| compound | system | functional | remark | result |
|---|---|---|---|---|
| surface reaction NHNH_ads → NHN_ads + H_ads on single-crystal Ru(10-15) | - | harmonic transition-state theory on RPBE//rev-vdW-DF2 | - | log₁₀ of the forward rate constant k_f (s⁻¹) at 200 °C 4.9; log₁₀ of the forward rate constant k_f (s⁻¹) at 300 °C 6.4; log₁₀ of the forward rate constant k_f (s⁻¹) at 400 °C 7.5; log10 of the backward rate constant in site⁻¹ s⁻¹ at 300 °C and unit coverages 0.6; log10 of the reaction probability per gas-surface collision at 300 °C 0.0 |
| reaction Mo(CH2CHCH2)Cp(CO)2* → Mo(CH2CHCH2)(CO)2* + (Cp)* on Mo(110) precovered with 1.7 (Cp) per nm² | 1.75 nm² cell | harmonic transition-state theory on optB88-vdW//rev-vdW-DF2 | the same calculation in rev-vdW-DF2 missed its lab check on clean surfaces' barriers; an adsorbed state may be short-lived; a lower path may have been missed; only an estimate, as no saddle converged; may be too fast, as any rise to the separated fragments isn't counted; DFT didn't follow the whole path | log₁₀ of the forward rate constant k_f (s⁻¹) at 200 °C -11.3; log₁₀ of the forward rate constant k_f (s⁻¹) at 300 °C -6.7; log₁₀ of the forward rate constant k_f (s⁻¹) at 400 °C -3.5 |